Mn2WSi (Ama2, No. 40)
functional: GGA-PBEsol
bulk modulus: 281 GPa

TiHf2B6 (P6/mmm, No. 191)
functional: PET-OMAD-S (machine-learned potential)
bulk modulus: 231 GPa

TiCuAl3 (P3m1)
functional: GGA-PBEsol
bulk modulus: 102 GPa

Cs2KLa3Te5Se (P1, No. 1)
functional: PET-MAD-S 1.6 (machine-learned potential)
bulk modulus: 27 GPa